crystal  functional  remark  result
the reaction SiHF* → SiF* + H* on Mo(110)  harmonic transition-state theory on RPBE//rev-vdW-DF2  -  base-10 logarithm of the forward reaction rate constant in s⁻¹ at 200 °C 11.7; base-10 logarithm of the forward reaction rate constant in s⁻¹ at 300 °C 11.9; base-10 logarithm of the forward reaction rate constant in s⁻¹ at 400 °C 12.1; lg(k_rev/s⁻¹) at 300 °C, site-normalised, unit coverages 8.5
formation of cyclo[C(CH₂CH₃)CH₂CH₂CH₂CH₂CH₂]* and H* from cyclo[CH(CH₂CH₃)CH₂CH₂CH₂CH₂CH₂]* on the Ru(10-11) facet  harmonic transition-state theory on r2SCAN+rVV10//rev-vdW-DF2  the same calculation in rev-vdW-DF2 missed its lab check on barriers  base-10 logarithm of the forward reaction rate constant in s⁻¹ at 200 °C 5.0; base-10 logarithm of the forward reaction rate constant in s⁻¹ at 300 °C 6.2; base-10 logarithm of the forward reaction rate constant in s⁻¹ at 400 °C 7.2; lg(k_rev/s⁻¹) at 300 °C, site-normalised, unit coverages 4.4; log10 of the reactive sticking probability at 300 °C -0.2